First-principles data

[HISS] near-interfacial H_i defect in an a-ZrO₂/a-Al₂O₃ stack, 3.3 Å from interface 1 in a-ZrO₂, bonded to 1 O for q = +1 and to 2 Zr for q = -1 (remark: one site in one model; a metastable level in HSE06; the same calculation in HSE06 missed its lab check): ε(0/-1) − E_VBM, a-ZrO₂ = 2.49 eV